DFT results

* VFeP2S6 (space group C2, no. 5), under 1 GPa pressure: HSE06 largest atomic spin magnetic moment 3.445 μ_B
* PtV2Nb2O9 (space group Cmc21): r2SCAN largest atomic spin magnetic moment 1.810 μ_B
* CaEu2Al3Si3 (space group P63/mmc, no. 194): PBE+U largest atomic spin magnetic moment 6.720 μ_B
* iron oxychloride (space group P2/c, no. 13), ε = +1% along [100], all other strain components zero: rev-vdW-DF2 largest atomic spin magnetic moment 3.559 μ_B, energy relative to the unstrained structure 0.491 meV per atom, uniaxial normal stress (compression negative) 1.252 GPa